DFT results

Within r2SCAN, RbGaO$_2$ in Pbca is found to have a ΔE$_f$ of -2.01 eV atom⁻¹. Within r2SCAN+U, CuTa12Mo11O48 in Cmmm is found to have a ΔE$_f$ of -2.65 eV atom⁻¹. Within r2SCAN, Cs$_3$SbO$_4$ in Pmmn is found to have a ΔE$_f$ of -1.70 eV atom⁻¹. Within r2SCAN, Ti3BN in P21/m is found to have a ΔE$_f$ of -1.22 eV atom⁻¹. Within r2SCAN, Pt$_2$ZnGa in I4/mmm is found to have a ΔE$_f$ of -0.61 eV atom⁻¹. Experimentally, SrSO4 (celestite, Pnma) has a formation enthalpy of -345.3 kcal/mol (298 K). Within PBEsol, strontium sulfate in Ia$\bar{3}$d is found to have a ΔE$_f$ of -2.20 eV atom⁻¹. PtAu$_2$Se$_4$ in P2/m was studied in r2SCAN+D4, where its ΔE$_f$ equals -0.21 eV atom⁻¹. Within HSE06, MgBe$_2$F$_6$ in Ibam is found to have a ΔE$_f$ of -3.47 eV atom⁻¹. Pb$_{21}$CoV$_6$O$_{28}$(PO$_4$)$_7$ in R3 was studied in r2SCAN+rVV10, where its ΔE$_f$ equals -2.02 eV atom⁻¹. CsLaTe$_2$ in C2/m was studied in r2SCAN+rVV10, where its ΔE$_f$ equals -1.71 eV atom⁻¹. Within r2SCAN+U, Li$_3$MoO$_4$ in I$\bar{4}$2m is found to have a ΔE$_f$ of -2.16 eV atom⁻¹. Within r2SCAN, Pt$_6$Si$_5$ in P2$_1$/m is found to have a ΔE$_f$ of -0.71 eV atom⁻¹. Experiment gives HgSe (cubic, F-43m) a formation enthalpy of -59 kJ/mol. cinnabar-type mercury selenide in P3$_2$21 was studied in r2SCAN, where its ΔE$_f$ equals -0.26 eV atom⁻¹. Within r2SCAN, Cs$_5$BaPd$_9$Se$_{12}$ in Cm is found to have a ΔE$_f$ of -0.89 eV atom⁻¹. Sn2GeO6 in P42/mnm was studied in r2SCAN, where its ΔE$_f$ equals -1.82 eV atom⁻¹. When Bi2O3 (P21/c) is measured, the formation enthalpy is -573.9 kJ/mol, or -1.19 eV/atom. alpha-Bi2O3 in P21/c was studied in r2SCAN+D4, where its ΔE$_f$ equals -1.34 eV atom⁻¹. Within r2SCAN, FeCo$_4$Al$_3$ in P4/mmm is found to have a ΔE$_f$ of -0.45 eV atom⁻¹. Within HSE06, BaLa23V7BO48 in Pm is found to have a ΔE$_f$ of -3.30 eV atom⁻¹. Gd4Fe3O12 in P-1 was studied in r2SCAN, where its ΔE$_f$ equals -2.70 eV atom⁻¹. Na$_3$Ga(PO$_4$)$_2$ in P$\bar{1}$ was studied in r2SCAN, where its ΔE$_f$ equals -2.39 eV atom⁻¹. Within r2SCAN, Sr$_4$SnN$_4$ in P$\bar{1}$ is found to have a ΔE$_f$ of -0.69 eV atom⁻¹. CeNdAl2O6 in R32 was studied in r2SCAN+U, where its ΔE$_f$ equals -3.68 eV atom⁻¹. FePt$_2$Hg in P4/mmm was studied in r2SCAN, where its ΔE$_f$ equals -0.20 eV atom⁻¹. Within r2SCANh, CuZn$_{10}$InS$_{12}$ in P31m is found to have a ΔE$_f$ of -0.94 eV atom⁻¹.